According to r2SCAN meta-GGA, an O atom (bonded to 2 In and 1 Ga; 2.73 Å from the defect) at an O vacancy holding one H (charge +1; as H on metal; the missing O was bonded to 1 In and 2 Ga; nearest metals Ga at 1.5 Å, Ga at 2.0 Å, In at 2.5 Å, In at 3.2 Å and Ga at 3.6 Å) in a-InGaZnO4 model prepared by cooling at 3 K/ps (remark: not checked against measurements; a learned potential made the glass; includes a lasting rearrangement of the glass; without the cell's charged background, about 0.2 eV higher per unit of positive charge; with the core hole its sign may differ) has an initial-state contribution to the O 1s binding energy shift from the average over O atoms in the defect-free film of -0.03 eV and an initial-state O 1s core-level shift (CLS) from the same atom's binding energy in the pristine structure of 0.15 eV.
At the B2GP-PLYP-D3(BJ)//ωB97X-D3(BJ) level, ion-pair production in the gas phase (e + RuO2(OH) → RuO(OH)⁺ + O⁻ + e) (remark: not checked against measurements) shows a 0 K thermochemical threshold energy of 11.89 eV.
According to HSE06 hybrid DFT, the magnesium–hydrogen complex (Mg_Si–H_i) in 4H-SiC (4H polytype, charge 0, spin 1/2, on the quasi-cubic site of Si, about C1 symmetry, nucleus: Mg with 1 H at 1.75 Å and 5 C at 2.00 to 2.60 Å, part of the defect, 2.07 Å from the atom with the most spin) has an integrated spin magnetization in the atom's Voronoi volume of 0.050 electrons, a l = 0 projected spin population in the atom's PAW sphere of -0.003 electrons, an integrated p spin density inside the atomic PAW sphere of 0.021 electrons and a d contribution to the site's PAW-sphere spin magnetisation of 0.007 electrons.
At the rev-vdW-DF2//r²SCAN+rVV10 level, the etch step (*Si)GeCl3 → *SiCl + GeCl2(g) (GeCl2 leaving; once the site has reacted with 2 Cl2; Ge in place of the reacting Si atom) on Si(100)(2×1)-Cl, one Cl atop each dimer atom (1.18 nm² slab cell) (remark: r2SCAN+rVV10 missed its lab check on desorption; includes the strain of a crowded layer) shows an energy change of reaction through to fully separated products of -0.60 eV and an E_des(product) of 0.32 eV.
At the HSE06 hybrid DFT level, monoclinic (P21/c) Hf0.5Zr0.5O2 with Sr on 6.25% of the cation sites and compensating vacancies on 3.12% of the O sites (stress-free, one quasi-random Hf15Zr15Sr2O62 cell) shows an average clamped static dielectric constant of 18.4, a smallest eigenvalue of the static ε_r tensor at zero strain change of 15.9, a middle principal static relative permittivity at fixed strain of 19.4 and a maximum principal static dielectric constant, strain-clamped of 20.0.
According to PBEsol ΔSCF on HSE06 geometries, an O atom (bonded to 3 Al at 1.76 to 1.93 Å; 4.4 Å from the defect's centre; 1.4 Å into the amorphous Al2O3 from the interface at the N face (000-1) of Al0.25Ga0.75N) at an O vacancy (charge +2; 1.1 Å into the amorphous Al2O3 from the interface at the N face (000-1) of Al0.25Ga0.75N) in a stack of Al0.25Ga0.75N(0001)–Al2O3 interface structure (remark: atoms' shifts narrowly missed their lab check; one small model of the interface; the glass has partly ordered; includes a wider rearrangement of the stack) has a final-state contribution to the O 1s core-level shift relative to the mean line inside defect-free amorphous Al2O3 of -0.11 eV.
At the HSE06 on r²SCAN geometries level, an O atom (bonded to 3 In and 1 Ga; 2.99 Å from the defect) at an O vacancy (charge 0; the missing O was bonded to 4 In; nearest metals In at 1.9 Å, In at 2.1 Å, In at 2.2 Å, In at 2.6 Å and In at 3.6 Å) in a-InGaO (In:Ga = 2:1) (remark: such values missed their lab check; a learned potential made the glass; it may ionize in a larger cell) shows a NQCC C_Q for ¹⁷O of 2.07 MHz.
According to r2SCAN meta-GGA, Ir on Ga's site in zinc-blende GaAs (F-43m) has a nearest-neighbour distance d_NN of Ir (neighbour: As), charge +2 of 2.39 angstrom, a Δr(Ir) from the lattice site, q = +2 of 0.07 angstrom, a nearest-neighbour distance d_NN of Ir (neighbour: As), charge +1 of 2.39 angstrom, a Δr(Ir) from the lattice site, q = +1 of 0.03 angstrom, a nearest-neighbour distance d_NN of Ir (neighbour: As), charge 0 of 2.37 angstrom and a Δr(Ir) from the lattice site, q = 0 of 0.19 angstrom.
At the B2GP-PLYP-D3(BJ)//ωB97X-D3(BJ) level, the gas-phase dissociative ionization e⁻ + SnMe(OMe)3 → SnMe(OMe)2 + OCH3⁺ (rearranged) + 2 e⁻ (remark: not checked against measurements) shows a 0 K thermochemical threshold energy of 10.48 eV.
At the r2SCAN meta-GGA level, Ge dissolved in hexagonal TaSi2 (P6222, #180) (rich conditions defined by equilibrium with the elemental solids or by vacancy formation energies falling to zero, other intermetallic or compound phases disregarded) (remark: this method missed its lab check) shows a Q (V_Si mechanism, equilibrium, Ta-rich, from the most stable site) of 1.98 eV and an equilibrium E_a for Si-vacancy-assisted diffusion from the ground-state site, Si-rich of 2.66 eV.
According to r²SCAN+rVV10 with HSE06 band edges, Ge on As's site in zinc-blende InAs (F-43m) (with the pure elements as reservoirs) (remark: not checked against measurements) has a defect formation energy at mid-gap of 1.55 eV and an equilibrium charge state for a mid-gap Fermi level of -1 e.
According to LC-ωPBE-D3(BJ)/SMD//B3LYP-D4, the reaction of H3PO4 with Si(OSiH3)2(OH)–OH (model compound for SiO2) that cleaves the Si–O linkage in aqueous solution (microsolvated by 3 extra waters, 1 mol/L etchant, associative route) (remark: this method missed its lab check) has an activation free energy at 25 °C (largest rise from the reactants or any earlier minimum) of 61.7 kJ/mol and a log₁₀(k_TST/s⁻¹) per bond (25 °C, [etchant] = 1 M) of 2.0.
According to PBEsol + Boltzmann transport, I4/mmm Pt2Si(112) roughened by 0.5 monolayer of its own atoms on random lattice sites (mean of 2 samples, 137 Å² surface cell) (remark: the same calculation in r2SCAN missed its lab check on pure metals) has a diffusivity of surface scattering, 1 - p (0 if perfectly specular) of 0.884, a surface-scattering contribution to the resistivity–thickness product per surface, thick-film limit, averaged over current directions of 26.68 μΩ cm nm, a (ρ_film − ρ_0)·t/2 for a thick film with two identical surfaces, j ∥ [11-1] of 23.95 μΩ cm nm and a (ρ_film − ρ_0)·t/2 for a thick film with two identical surfaces, j ∥ [1-10] of 29.34 μΩ cm nm.
At the PBE0-D3(BJ)/SMD//B3LYP-D4 level, the aqueous cleavage of the Si-Si bond of Si(SiH3)2(OH)-SiH3 (a cluster model of silicon) by F⁻ (2 further explicit waters, etchant at 1 mol/L, associative path) (remark: this method missed its lab check) shows an activation free energy at 25 °C (largest rise from the reactants or any earlier minimum) of 55.5 kJ/mol and a log₁₀(k_TST/s⁻¹) per bond (25 °C, [etchant] = 1 M) of 3.1.
According to transition-state theory on optB88-vdW//r²SCAN+rVV10, the reaction MoCl5 → MoCl4* + Cl* at a full inhibitor layer of benzotriazole (bound by benzotriazole → C6H5N3*; 2.0 per nm²) on bare (110) face of molybdenum (1.54 nm² surface unit cell, gas-phase pressure of 10 Pa) (remark: not checked against measurements; an upper limit; the inhibitors move aside, over an unknown barrier; with estimated vibrations) has a log10 of the reaction probability at 400 °C of 0.0.
According to RPBE + Boltzmann transport, PdBi (P63/mmc) (remark: the same calculation in r2SCAN missed its lab check) has a phonon-limited electrical resistivity along a at 295 K of 12.3 uOhm cm, an electrical resistivity due to phonon scattering at 295 K, current along c of 16.2 uOhm cm and a directionally averaged electron-phonon resistivity at 295 K of 13.4 uOhm cm.